{"formula": "tetradymite-type Bi2SeTe2", "sg": "R-3m", "xc": "optB88-vdW", "volume per atom [Å³/atom]": 35}
{"formula": "tetragonal zircon bismuth vanadium tetraoxide", "sg": "I41/amd", "xc": "DFT-LDA", "hole conductivity effective mass (directional harmonic mean) [mₑ]": 0.800}
{"formula": "CuNiAl12 intermetallic", "sg": "R-3", "case": "-1.5% uniaxial strain along [11-20]", "xc": "DFT (PBEsol)", "electronic DOS in a window of about ±0.4 eV centered on the Fermi energy [states/eV per atom]": 0.398, "E(ε) − E(0) [meV/atom]": 1.429, "uniaxial tensile stress (negative in compression) [GPa]": -1.912}
{"formula": "Au3Ga3Se4Te2", "sg": "Cm", "case": "on the lattice of In3Ga3Se4Te2", "xc": "r2SCAN+D3(BJ)", "electronic DOS in a window of about ±0.4 eV centered on the Fermi energy [states/eV per atom]": 0.325}
{"formula": "TaPd8 intermetallic", "sg": "I4/mmm", "xc": "mBEEF", "volume per atom [Å³/atom]": 15}
{"formula": "TlAsP2S6", "sg": "P21", "xc": "DFT (PBEsol)", "volume per atom [Å³/atom]": 23}
{"formula": "Sc2S2Te", "sg": "Immm", "case": "+3% biaxial strain in the (001) plane, other dimensions held", "xc": "HSE06 hybrid DFT", "me* [mₑ]": 0.76}
{"formula": "Pt2NiCo3 intermetallic", "sg": "C2/m", "xc": "EAM (force field)", "remark": "without LO-TO splitting", "highest Γ-point phonon frequency [cm^-1]": 280}
{"formula": "Hg3Zn2Te5 (mercury zinc telluride)", "sg": "Cm", "xc": "PET-OMat-S (machine-learned potential)", "lowest optical-branch frequency at the BZ center (negative for an imaginary mode) [cm^-1]": 23.80}
{"formula": "Zr2PdAuGa2", "sg": "P-3m1", "case": "P-3m1 order with 38% unlike pairs", "xc": "PET-OMAD-S (machine-learned potential)", "formation energy per atom [eV atom⁻¹]": -0.7}
{"formula": "Pd2InPb3", "sg": "Fmm2", "xc": "PET-OMAD-S (machine-learned potential)", "bulk modulus [GPa]": 74}
{"formula": "Pt4CuZn3 intermetallic", "sg": "I4/mmm", "case": "+1.5% biaxial strain in the (110) plane", "xc": "DFT (PBEsol)", "electronic DOS in a window of about ±0.2 eV centered on the Fermi energy [states/eV per atom]": 0.282, "E(ε) − E(0) [meV/atom]": 6.244, "avg. in-plane stress (+ = tension) [GPa]": 4.857}
{"formula": "VFeIrNi intermetallic", "sg": "Pmmm", "case": "+1% biaxial strain in the (001) plane, other dimensions held", "xc": "MACE-MPA-0 (machine-learned potential)", "E(ε) − E(0) [meV/atom]": 3.880, "avg. in-plane stress (+ = tension) [GPa]": 4.872}
{"formula": "Ge2C3", "sg": "Imm2", "case": "on the lattice of Si2C3", "xc": "rev-vdW-DF2", "electronic DOS in a window of about ±0.2 eV centered on the Fermi energy [states/eV per atom]": 0.171}
{"formula": "Sc6CrIr5 intermetallic", "sg": "Immm", "xc": "DFT-LDA", "electronic DOS in a window of about ±0.4 eV centered on the Fermi energy [states/eV per atom]": 0.567, "near-EF spin polarization [%]": -36.18, "highest spin moment of any atom [Bohr magnetons]": 2.813}
{"formula": "Fe2Pt3Co7 intermetallic", "sg": "C2/m", "xc": "r2SCAN meta-GGA", "bulk modulus [GPa]": 208}
{"formula": "magnesium indate (MgIn2O4)", "sg": "Cmce", "xc": "DFT (PBEsol)", "computed Eg^dir [eV]": 0.688}
{"formula": "In2Al2SeS3", "sg": "C2/m", "xc": "PET-OMAD-S (machine-learned potential)", "formation energy per atom [eV atom⁻¹]": -0.7}
{"formula": "BaCaMnO4 (barium calcium manganese oxide)", "sg": "I4mm", "case": "+1.5% uniaxial strain along [001]", "xc": "DFT (PBEsol)", "highest spin moment of any atom [Bohr magnetons]": 2.359, "E(ε) − E(0) [meV/atom]": 0.822, "uniaxial tensile stress (negative in compression) [GPa]": 1.295}
{"formula": "Sr2CuP2O8", "sg": "C2/m", "xc": "rSCAN", "remark": "doubtful: it includes the strain energy of another functional's geometry", "formation energy per atom [eV atom⁻¹]": -2.7}
{"formula": "GeSSe", "sg": "Pm", "xc": "r2SCAN+rVV10", "average Ge-site bond length (6 nearest neighbors) [Å]": 2.482}
{"formula": "dimanganese boride (Mn2B)", "sg": "Fddd", "case": "+3.6% shear strain between [001] and [100]", "xc": "rVV10", "electronic DOS in a window of about ±0.4 eV centered on the Fermi energy [states/eV per atom]": 0.992}
{"formula": "W2TaSe6 (tungsten tantalum selenide)", "sg": "Cm", "xc": "r2SCAN+D3(BJ)", "average Ta-site bond length (6 nearest neighbors) [Å]": 2.572}
{"formula": "TiRuSi (titanium ruthenium silicide)", "sg": "P-62m", "xc": "r2SCAN meta-GGA", "formation energy per atom [eV atom⁻¹]": -0.9}
{"formula": "Cu6ZnO8 (copper zinc oxide)", "sg": "Fm-3m", "case": "-1.5% uniaxial strain along [111]", "xc": "r2SCAN meta-GGA", "electronic DOS in a window of about ±0.4 eV centered on the Fermi energy [states/eV per atom]": 0.457, "E(ε) − E(0) [meV/atom]": 0.886, "uniaxial tensile stress (negative in compression) [GPa]": -1.267}
{"formula": "La3Pt2Ge2 (lanthanum platinum germanide)", "sg": "Immm", "xc": "HSE03+SOC", "volume per atom [Å³/atom]": 25}
{"formula": "Ta2Cr3Ru intermetallic", "sg": "R-3m", "xc": "DFT (PBEsol)", "computed E_gap [eV]": 0.0}
{"formula": "Cu2HgSnS4 (copper mercury tin sulfide)", "sg": "I-42m", "xc": "r2SCAN meta-GGA", "volume per atom [Å³/atom]": 21}
{"formula": "K2NiF4-type calcium orthosilicate", "case": "at 4 GPa", "xc": "DFT-LDA", "me* [mₑ]": 0.57}
{"formula": "NdPd2Sn2", "sg": "I4/mmm", "xc": "DFT (PBEsol)", "highest spin moment of any atom [Bohr magnetons]": 3.180}
{"formula": "zircon-type scandium(III) phosphate", "sg": "I41/amd", "case": "+2.4% uniaxial strain along [100], other dimensions held", "xc": "r2SCAN meta-GGA", "remark": "doubtful", "me* [mₑ]": 4.39}
{"formula": "CaGa4O7 (calcium gallium oxide)", "sg": "C2/c", "case": "+1.5% uniaxial strain along [010], other dimensions held", "xc": "PET-OMAD-S+D3(BJ) (machine-learned potential)", "E(ε) − E(0) [meV/atom]": 1.544, "uniaxial tensile stress (negative in compression) [GPa]": 2.482}